First-principles data

Crystal; Space group; System; Functional; Remark; Result
baddeleyite-type hafnium oxide; -; substitutional Re on the Hf site (ReHf); DD-RSH-CAM; -; "distance from the Re atom to its nearest neighbour, O (charge -4) 2.01 Å; displacement of the Re atom from the lattice site (charge -4) 0.55 Å"
paratellurite (tellurium dioxide); -; substitutional Re on the Te site (ReTe); DD-RSH-CAM; this charge state isn't settled; "distance from the Re atom to its nearest neighbour, O (charge 0) 1.84 Å; displacement of the Re atom from the lattice site (charge 0) 0.22 Å; distance from the Re atom to its nearest neighbour, O (charge -3) 1.69 Å; displacement of the Re atom from the lattice site (charge -3) 0.58 Å"
ordered Hf0.5Zr0.5O2; #65; substitutional Re on the Zr site (ReZr); DD-RSH-CAM; -; "distance from the Re atom to its nearest neighbour, O (charge -3) 2.08 Å; displacement of the Re atom from the lattice site (charge -3) 0.26 Å"